compound	symmetry	theory	result
Rb₂ZrIBr₅	I4mm	r2SCAN+rVV10	hole mass (in the ab plane) 1.8 m_e; hole mass (along c) 0.67 m_e
Rb2NaAlP2	Ibam	r2SCAN+rVV10	hole mass (along c) 1.0 m_e; hole mass (along a) 2.4 m_e
C13H17N3O	Cc	r2SCAN+rVV10	hole mass (along c) 6.0 m_e; hole mass (along b) 44 m_e
Ca₄As₂S	I4̄2d	DFT-r2SCAN	hole mass (in the ab plane) 0.55 m_e; hole mass (along c) 0.85 m_e
FePtCl₆	C2/c	r2SCAN+U+rVV10	hole mass (along b) 18 m_e
RbYNiS3	P21/m	r2SCAN+rVV10	hole mass (along b) 0.71 m_e; hole mass (at 5° from [101]) 12 m_e
BaCr₂Se₄	Pmmn	r2SCAN+rVV10	hole mass (along a) 1.1 m_e; hole mass (along c) 2.3 m_e
ferroelectric colemanite (CaB₃O₄(OH)₃·H₂O)	-	DFT-r2SCAN	hole mass (at 3° from c) 7.4 m_e; hole mass (along b) 14 m_e